Computed values

We ran DD-RSH-CAM on Zn_Ga in Ga3AlP4 in P-43m (an ordered alloy) and found that its shortest Zn–P bond length, q = -1 is 2.38 Å and its off-center displacement of Zn (charge state -1) is 0.00 Å.